ZrNiSi (zirconium nickel silicide) [I4/mmm, #139]; PBEsol (remark: without LO-TO splitting); top optical phonon 387 cm-1
GaBNAs [P6̄m2, #187]; rev-vdW-DF2 (remark: without LO-TO splitting); top optical phonon 904 cm-1
CaFe₂Si₂ (calcium iron silicide) [I4/mmm, #139], -1% uniaxial strain along [100]; PET-OMat-S (machine-learned potential) (remark: without LO-TO splitting); top optical phonon 398 cm-1
Ti₄TaCu₃ intermetallic [P4/mmm, #123]; PBEsol (remark: without LO-TO splitting); top optical phonon 237 cm-1
vulcanite cupric telluride; HSE06+D3(BJ) (remark: without LO-TO splitting); top optical phonon 220 cm-1
Cd₂GeO₄ (cadmium orthogermanate) [C2/m, #12]; r2SCAN (remark: doubtful: two programs disagree under PBEsol; without LO-TO splitting); top optical phonon 696 cm-1
NaAg₃HfS₄ (sodium silver hafnium sulfide) [P4̄3m, #215], +3.38% shear strain between [001] and [110]; PBEsol (remark: without LO-TO splitting); top optical phonon 371 cm-1
Pb₂SeTe [P4/nmm, #129], +2.4% biaxial strain in the (001) plane, other dimensions held; HSE06 (remark: without LO-TO splitting); top optical phonon 125 cm-1